Computed values

compound  space group  system  functional  remark  result
TaCoNiSi2  I-4m2  -  PW91  doubtful: it includes the strain energy of another functional's geometry  heat of formation -0.45 eV per atom
tetragonal perovskite PbTiO3  -  -1% biaxial strain in the (001) plane  DFT (PBE)  -  out-of-plane strain normal to (001) 1.973 %
Ag2Se  Pn-3m  -  DFT (PBE)  -  G_Hill 0.77 GPa; E_Hill 2.29 GPa; C11 35.95 GPa; C12 34.17 GPa; C44 0.70 GPa
TlGaF4  I-4m2  -  DFT (PBEsol)  -  incompressibility 24 GPa
WMoS2Se2  P-6m2  +1% biaxial strain in the (0001) plane  PBE+D3(BJ)  -  energy relative to the unstrained structure 2.773 meV per atom; mean biaxial stress (tension positive) 2.509 GPa
Ca2HfRuO6  C2/m  -  SevenNet-0 (machine-learned potential)  -  average volume per atom 12.5 A^3/atom
IrPdNi2Si4  Pm  -  DFT (PBEsol)  -  length of lattice vector a 5.257 angstrom; lattice parameter b 3.401 angstrom; c-axis lattice parameter 5.897 angstrom; volumetric mass density 8.321 g/cm3; mean nearest-neighbour (NN) spacing 2.330 angstrom; β angle of the conventional unit cell 90.27 deg
Ga6AlSb7  Imm2  at 1.5 GPa  DFT-LDA  -  average volume per atom 27.2 A^3/atom
MgCu2  Fd-3m  -2.25% biaxial strain in the (111) plane  EAM (force field)  -  energy relative to the unstrained structure 8.671 meV per atom; mean biaxial stress (tension positive) -4.210 GPa
ordered In0.5Ga0.5Se  -  2D form, +2% uniaxial strain along a shortest lattice vector, other dimensions held  PET-OMat-S+D3(BJ) (machine-learned potential)  -  energy relative to the unstrained structure 2.336 meV per atom; uniaxial stress (tension positive) 1.113 N/m
SiGe  P3m1  -1% uniaxial strain along [1-100]  DFT-LDA  -  mean transverse normal strain 0.194 %
Rb2Ni3S4  Fmmm  -1.5% uniaxial strain along [010]  HSE06 hybrid DFT  -  theoretical min. direct gap 2.635 eV